Calculated properties

Compound; Case; Method; Remark; Closest N-Hf separation at the solute atom [Å]; Closest N-O separation at the solute atom [Å]; Bader charge of the N solute [e]; V_Voronoi of the N solute [Å³]
(-111) twin boundary in monoclinic HfO2 with N substituted on an O site; most stable site, charge -1, one solute atom per 1.32 nm²; DFT (r2SCAN); "no finite-size charge correction; the two grains differ in potential"; 2.08; 2.53; -1.76; 11.9